According to DFT (r2SCAN), O at the Σ19 (331)[1-10] symmetric tilt grain boundary in fcc Cu (interstitial, 0.9 solute atoms/nm²) has a minimum O-Cu distance of 2.01 Å, a net atomic charge of the O solute from Bader analysis of -1.11 e and a normal expansion relative to the clean grain boundary of 0.05 Å.